Calculated properties

| Formula | Space group | Case | Method | Remark | Result |
|---|---|---|---|---|---|
| C5H5NO3 | #62 | under 2 GPa | rVV10 | - | lowest zone-centre optic mode frequency (negative when imaginary) -39.07 cm⁻¹ |
| TaOsAgO6 (tantalum osmium silver oxide) | #149 | -2% isotropic strain within the (0001) plane | PET-OMat-S (machine-learned potential) | - | strain energy E_s 7.633 meV/atom; mean biaxial stress (tension positive) -4.594 GPa |
| Ti4O5 | I4/m | - | DFT (PBEsol) | - | calculated bandgap 0.00 eV |
| Hg4ZnSeTe4 | I-4m2 | +2% biaxial strain in the (001) plane, other dimensions held | r2SCAN meta-GGA | - | strain energy E_s 7.087 meV/atom; mean biaxial stress (tension positive) 1.683 GPa |
| Na3Ba3P2Bi | P-62m | at 3 GPa | HSE06 hybrid DFT | - | electron effective mass 0.29 m₀ |
| PdTl2Br4Cl2 | #139 | - | r2SCAN meta-GGA | - | E_form -0.83 eV/atom |
| PbGeSeO6 | #149 | +0.75% strain applied along the [0001] axis | N12 | - | volume 12.8 Å³/atom |
| SrCaMg4Al4N8 | #1 | +0.75% isotropic strain within the (001) plane | SevenNet-l3i5+D3(BJ) (machine-learned potential) | - | strain energy E_s 1.025 meV/atom; mean biaxial stress (tension positive) 1.792 GPa |
| Cu3VS3Te | #160 | - | DFT (PBEsol) | - | C13 33.67 GPa; C33 77.03 GPa; C44 33.05 GPa; isotropic Poisson ratio (VRH) 0.256; longitudinal sound velocity v_l (polycrystalline) 4.165 km/s; isotropic aggregate V_S 2.384 km/s |
| LaSb2O4Cl | #123 | - | MACE-MPA-0 (machine-learned potential) | without LO-TO splitting | ω_max(Γ) 513 cm⁻¹ |
| In3Ga3PSb5 | #6 | +2.4% axial strain along [001] at fixed cross-section | r2SCAN meta-GGA | - | strain energy E_s 5.031 meV/atom; σ (uniaxial, tension positive) 2.261 GPa |
| CoNi2Zn | P4/mmm | - | HSE06 hybrid DFT | doubtful: it includes the strain energy of another functional's geometry | E_form -0.11 eV/atom |